First-principles data

crystal & symmetry & case & theory & result \\
\hline
Mn2HgSn & Pmmm & +4.5% biaxial strain in the (100) plane & GGA-PBE & longest Sn bond length in the first coordination shell 3.202 Å; out-of-plane strain ε$_{⊥}$ for the (100) orientation -4.010 % \\
Ag$_{2}$CuSn & P2$_{1}$/m & (001) plane strained biaxially by -1.2% & GGA-PBE & longest Sn bond length in the first coordination shell 3.385 Å; out-of-plane strain ε$_{⊥}$ for the (001) orientation 2.051 % \\